DFT results

Q: What does r²SCAN+D3(BJ) give for the point defect F_i⁰ in orthorhombic Ta2WVS8 (Pmm2) (supercell size: 24 atoms, reference: pure elements) (remark: doubtful: it includes the strain energy of another functional's geometry)?
A: The energy of formation is -1.4 eV.

Q: What does PBEsol give for neutral interstitial O (O<sub>i</sub>) in Y<sub>3</sub>PO<sub>3</sub> (P-1, No. 2) (28-atom cell, from the pure elements)?
A: The energy of formation is -3.2 eV.

Task: estimate the r²SCAN+D3(BJ)-ATM result for a neutral Zn vacancy (next to 4 S) in Cd2Zn2S3Se (P2) (32-atom cell, from the pure elements) (remark: doubtful).
Answer: energy of formation 4.3 eV

Task: estimate the PBEsol result for a neutral Ga vacancy defect (VGa) in Rh<sub>2</sub>AgGa<sub>2</sub> (P4/mbm, No. 127) (30-atom cell, from the pure elements).
Answer: energy of formation 2.8 eV

Q: What does HSE06 give for a neutral Te vacancy defect (VTe) (next to 1 Sc, 3 Tl and 2 Y) in YScTl<sub>2</sub>Te<sub>4</sub> (P2/m, No. 10) (32-atom cell, from the pure elements) (remark: doubtful: it includes the strain energy of another functional's geometry)?
A: The energy of formation is 3.5 eV.

Task: estimate the r2SCAN result for a neutral Si vacancy defect (VSi) in ordered Sn<sub>0.25</sub>Ge<sub>0.25</sub>Si<sub>0.5</sub>O<sub>2</sub> (P2/m, No. 10) (48-atom cell, from the pure elements).
Answer: energy of formation 14.6 eV

Q: What does r2SCAN give for a neutral Al vacancy defect (VAl) (site 2 of 2) in ordered Ga<sub>0.25</sub>Al<sub>0.75</sub>N (P-4m2, No. 115) (32-atom cell, from the pure elements)?
A: The energy of formation is 8.9 eV.

Task: estimate the PBEsol result for a neutral Cu vacancy defect (VCu) in AuCu<sub>4</sub>In (F-43m, No. 216) (24-atom cell, from the pure elements).
Answer: energy of formation 0.7 eV